Computed values

| crystal | symmetry | case | functional | remark | result |
|---|---|---|---|---|---|
| stack of amorphous Al2O3 on bixbyite In2O3(001) | - | interface-1 | HISS | one small model of the interface; the same calculation in HSE06 missed its lab check | valence band offset (VBM of bixbyite In2O3 less that of amorphous Al2O3) 0.26 eV; conduction band offset (CBM of amorphous Al2O3 less that of bixbyite In2O3) 2.70 eV |
| beta-Ga2O3 | C2/m | complex of an interstitial H atom and Ga-site Fe (H_i–Fe_Ga), charge +1, spin 5/2, on the Ga site with 6 O at a mean 2.00 Å, about Cs symmetry, nucleus: O with 2 Ga at 1.84 to 1.96 Å and 1 Fe at 1.92 Å, 1.92 Å from the atom with the most spin, mean of 2 alike | HSE06 | - | net p spin on the atom (in its PAW sphere) 0.124 electrons |
| monoclinic HfO2 | - | complex of an interstitial H atom and Hf-site Ti (H_i–Ti_Hf), net charge +1 e | r²SCAN | such values missed their lab check, which had only other elements; the frozen core may make Hf's shifts 10 to 20% too large | initial-state Hf 4f binding-energy shift from the perfect crystal (one atom 2.9 Å from the defect's centre) 0.37 eV; initial-state Hf 4f binding-energy shift from the perfect crystal (one atom 3.2 Å from the defect's centre) 0.41 eV; initial-state Hf 4f binding-energy shift from the perfect crystal (one atom 3.4 Å from the defect's centre) 0.10 eV |
| HCO adsorbed on Ir(111) already carrying 3.9 CH adsorbates per square nanometre | - | surface cell area 1.03 nm² | rev-vdW-DF2 | - | net Bader charge on the adsorbate -0.27 e; work function change on adsorption -0.18 eV; highest harmonic wavenumber of the adsorbate 2879 cm-1 |
| tetragonal TaP | I41md | free-standing [110] nanowire (d = 1.24 nm), Ta18P18 per period, 36 atoms in total | r²SCAN | this method missed its lab check on elements' work functions; partly reconstructed from the ideal cut | work function 4.45 eV |
| regular Si-Si bond near the SiO2/strained-Si0.75Ge0.25(001) interface (lattice-matched in plane to Si) | - | 1.6 Å into the Si0.75Ge0.25 from interface 1, total charge 0, reaction: Si-Si + H2 → Si-H + H-Si | HSE06 | one path at one site in one model; not checked against measurements | reverse barrier 1.67 eV |
| gas-phase dissociative ionization e⁻ + ZnMe2 → ZnMe + CH3⁺ + 2 e⁻ | - | - | ωB97M-V//ωB97X-D3(BJ) | not checked against measurements | thermochemical threshold energy at 0 K 12.92 eV |
| isolated Co adatom on Cu(100) with 25% Si in the top layer | - | - | PBEsol | the same calculation in r2SCAN+rVV10 missed its lab check on metal adatoms; the adatom is metastable, as it's lower once it enters or rearranges the surface; the added element's arrangement is assumed | adsorption energy from the free atom (negative if bound) -4.047 eV |
| In-Ga-Zn oxide (amorphous, 1:1:4 metal atomic ratio) | - | O atom (of a hydroxyl; neighbours Zn at 2.01 Å (which has 4 O), Zn at 2.02 Å (4 O), Zn at 2.17 Å (4 O); H at 0.974 Å; 0.97 Å from the defect) at an O vacancy holding two H (charge +2; as one H on metal and a hydroxyl; the missing O was bonded to 1 Ga and 2 Zn; nearest metals Ga at 1.8 Å, Zn at 1.9 Å, Zn at 2.9 Å, Ga at 3.3 Å and Zn at 3.4 Å) | HSE06 on r2SCAN geometries | such values missed their lab check; a learned potential made the glass | quadrupole coupling C_Q of ¹⁷O -5.58 MHz; field-gradient asymmetry η 0.24 |
| gaseous CH3C(CH2)CO | - | - | ωB97M-V//ωB97X-D3(BJ) | not checked against measurements; a ground state's spin is unsure | adiabatic electron affinity 0.51 eV |
| clean Si(001) 2×1 | - | reaction Si2H6(g) → Si2H5* + H* (dissociative adsorption; Si2H5 goes to the Ge atom and H to the Si atom) at the two atoms of one dimer (bare Si and bare Ge), 2.36 nm² surface cell | rev-vdW-DF2//r2SCAN+rVV10 | r2SCAN+rVV10 missed its lab check on barriers | activation barrier (from the adsorbed state) 0.42 eV; transition-state energy (relative to the separated reactants) -0.23 eV; reverse barrier 1.70 eV; overall barrier (largest rise from any state to a later one) 0.42 eV |
| dissociative attachment process e + CH2FCHF2 → H⁻ + CH2FCF2 in the gas phase | - | parent molecule: 1,1,2-trifluoroethane | r2SCAN-D4//ωB97X-D3(BJ) | not checked against measurements | thermochemical threshold energy at 0 K 3.35 eV |
| free pair of neutral hafnium and iridium atoms | - | head-on impact, CM-frame energies, lowest electronic state obtained | scalar-relativistic ωB97M-V | not checked against measurements; lacks spin-orbit coupling, which matters here | distance of closest approach (at 1 eV) 1.712 Å; distance of closest approach (at 3 eV) 1.669 Å; distance of closest approach (at 10 eV) 1.566 Å; distance of closest approach (at 30 eV) 1.411 Å; distance of closest approach (at 100 eV) 1.194 Å |
| clean W(110) | - | Mo(CO)6 adsorbed on a full inhibitor layer of butylamine (bound by BuNH2 → C4H10N* + ½ H2; 6.1 per nm²), less one molecule per cell,, 1.48 nm² supercell | r2SCAN+rVV10 | it binds more strongly between the inhibitors | shortest distance from the molecule's O to an inhibitor's H 2.42 Å; height of the precursor's Mo above the undisturbed layer's top heavy atom 2.5 Å; net Bader charge of the adsorbed molecule -0.07 e |
| substrate-free film of 10 cation layers cut parallel to (11-20) from a wurtzite-type GaN crystal (P63mc) | - | uncovered surfaces | r2SCAN+rVV10 | not checked against measurements | spacing between cation layers 1 and 2 (counted from the surface, mean of both faces) 1.338 Å; spacing between cation layers 2 and 3 (counted from the surface, mean of both faces) 1.657 Å; spacing between cation layers 3 and 4 (counted from the surface, mean of both faces) 1.572 Å; spacing between cation layers 4 and 5 (counted from the surface, mean of both faces) 1.598 Å; spacing between cation layers 5 and 6 (counted from the surface, mean of both faces) 1.587 Å |
| Mo(110)/a-Al2O3/Mo(110) (+6.2 O/nm²) | - | O atom (bonded to 3 Al at 1.76 to 2.03 Å; 2.7 Å from the defect's centre; 5.3 Å into the amorphous Al2O3 from the electrode's outer plane) at interstitial O (3.5 Å into the amorphous Al2O3 from the electrode's outer plane) in a stack | r²SCAN | one small model of the interface; the stack has a lower, rebuilt form; includes a wider rearrangement of the stack | Bader charge of O (ground state) -1.71 e; gain of electrons on the atom with a core hole (in the bands within about 1 eV of the Fermi level) 0.00 |
| oxidative attack by aqueous H2O2 on the Ge–H bond of the Ge model cluster GeH(GeH3)F-H | - | extra explicit H2O: 3, etchant: 1 mol/L, reaction type: multistep oxidation | PBE0-D3(BJ)/SMD//B3LYP-D4 | this method missed its lab check; ωB97M-V's barriers for Ge and SiGe are far above those from measured etch rates | Gibbs energy barrier at 25 °C (largest rise from the reactants or any minimum reached first) 130.3 kJ/mol; log10 of the Eyring rate per bond in s⁻¹ (25 °C, 1 mol/L of etchant) -10.0 |
| the gas-phase reaction MoOF4 + Si(NH2)4 → MoO(NH2)F3 + SiF(NH2)3 | - | second reactant: a molecular model of an amino group; surface modeled: silicon nitride | ωB97X-D3(BJ) | - | activation entropy at 298 K and 1 bar (from separated reactants, singlet path) -170.1 J/(mol K); zero-point contribution to the activation enthalpy (from separated reactants, singlet path) 5.5 kJ/mol |
| gas-phase reaction AlF → Al + F | - | - | r2SCAN-D4//PBE0-D3(BJ) | not checked against measurements | reaction enthalpy at 298 K 662.4 kJ/mol |
| Te-doped monoclinic Hf0.5Zr0.5O2 (P21/c) with 12.5% of cation sites substituted | - | cell and ions relaxed to zero stress, single Hf14Zr14Te4O64 SQS cell | r²SCAN | not checked against measurements | mean optical permittivity 4.94 |
| gaseous TaCl4I⁻ | - | doublet, anion of: tetrachloroiodotantalum | ωB97X-D3(BJ) | - | zero-point energy 0.140 eV; lowest harmonic wavenumber 30 cm-1; highest harmonic wavenumber 377 cm-1 |
| isolated Cu adatom on Al(110) | - | - | transition-state theory on r2SCAN+rVV10 | this method missed its lab check on barriers; the adatom is metastable, as it's lower once it enters or rearranges the surface | rate per path of hopping in the easiest direction (25 °C) 600 s⁻¹; rate per path of hopping in the easiest direction (100 °C) 56000 s⁻¹; rate per path of hopping in the easiest direction (250 °C) 9.7e+06 s⁻¹; rate per path of hopping in the easiest direction (400 °C) 1.7e+08 s⁻¹ |
| amorphous SiO2 with 4.1 Si-CH3 per nm² | - | Cl atom (bonded to Si of the surface) of reacted Cl2 (split into CH3Cl (with CH3 from the slab, with no bond to the surface) and Cl (on Si)), coverage 0.69 per nm² | PBEsol ΔSCF on r2SCAN+rVV10 geometries | its lab check passed, but had no case like this; one small patch, and a learned potential made the glass; other products may be lower | core-level Cl 2p3/2 binding energy (from the vacuum level of the adsorbate-free surface, calibrated to one measured line) 205.38 eV |
| non-crystalline In-Zn oxide of metal composition In:Zn = 1:1 | - | In atom (neighbours O at 2.06, 2.08, 2.15, 2.31 and 2.35 Å; nearest metal Zn at 2.94 Å; 5.23 Å from the defect) at an O vacancy (charge +1; the missing O was bonded to 2 In and 3 Zn; nearest metals Zn at 1.9 Å, In at 2.2 Å, Zn at 2.4 Å, Zn at 2.6 Å and In at 2.6 Å) | LAK on r2SCAN geometries | not checked against measurements; a learned potential made the glass; it may ionize in a larger cell; the isotropic part lacks core polarization; this form is never the stable one in HSE06 | isotropic ¹¹⁵In hyperfine coupling 57.7 MHz; principal ¹¹⁵In hyperfine value (smallest in size) 56.7 MHz; principal ¹¹⁵In hyperfine value (middle in size) 57.1 MHz; principal ¹¹⁵In hyperfine value (largest in size) 59.3 MHz |